DFT results

* gaseous SOCl2, name: thionyl chloride: binary-encounter-Bethe (BEB) theory on Hartree-Fock orbitals with an ωB97M-V threshold (remark: not checked against measurements) electron-impact ionization rate coefficient (Maxwellian electrons, kT = 2 eV) 1.1e-16 m³/s, electron-impact ionization rate coefficient (Maxwellian electrons, kT = 3 eV) 1.2e-15 m³/s, electron-impact ionization rate coefficient (Maxwellian electrons, kT = 5 eV) 9.7e-15 m³/s, electron-impact ionization rate coefficient (Maxwellian electrons, kT = 10 eV) 5.9e-14 m³/s
* wz-GaN with a cation-site B concentration of 2.08%, zero external stress, single Ga$_{47}$BN$_{48}$ SQS cell, concerted ferroelectric switching via layered hexagonal geometry: r²SCAN spontaneous polarization (half the charge switched along c) 134.7 μC/cm²